| Formula | Symmetry | Case | Method | Remark | Result |
|---|---|---|---|---|---|
| Ba$_2$PbSnO$_6$ | P4/mmm, No. 123 | - | LDA | doubtful | density of states N(E) averaged over approximately E$_F$ ± 0.2 eV 0.241 states/eV per atom |
| Ag$_3$PS$_3$ | R3c, No. 161 | - | AM05 | doubtful: it includes the strain energy of another functional's geometry | formation energy from the elements -0.05 eV/atom |
| HfSnO4 | P2/c | - | mBJ | - | effective mass of electrons 0.62 m_0 |
| In$_6$Se$_5$S | - | 2D sheet, strained +2.4% along both in-plane axes | revPBE | doubtful | conduction band minimum below the vacuum level 4.80 eV |
| LiTlMn$_4$O$_{10}$ | Pm, No. 6 | - | r²SCAN | - | net spin moment 0.75 μB/atom |
| WMoIrAg | Pmm2, No. 25 | uniaxial strain ∥ [100]: +0.8% | PET-OMat-S (machine-learned potential) | - | E(ε) − E(0) 1.154 meV/atom; σ$_{uniaxial}$ (tensile > 0) 2.857 GPa |
| CoPtGeSi | Pm, No. 6 | - | PET-OMat-S (machine-learned potential) | - | average volume per atom 14.4 Å^3/atom |
| YLuH$_6$O$_6$ | P-6, No. 174 | - | GGA-PBEsol | - | average volume per atom 8.2 Å^3/atom |
| 3C-SiC | F-43m | -2.4% uniaxial strain along [001] | EDIP (force field) | - | E(ε) − E(0) 6.145 meV/atom; σ$_{uniaxial}$ (tensile > 0) -7.848 GPa |
| Y2AlCoO6 | P-6m2 | - | MACE-MPA-0 (machine-learned potential) | not the ground state; without LO-TO splitting | maximum zone-center phonon frequency (no LO-TO splitting) 779 cm⁻¹ |
| PI$_3$ (phosphorus(III) iodide) | - | 2D sheet | LDA | - | conduction band minimum below the vacuum level 3.98 eV |
| Li$_4$TiS$_4$ | I-42m, No. 121 | - | optB88-vdW | - | effective mass of electrons 1.08 m_0 |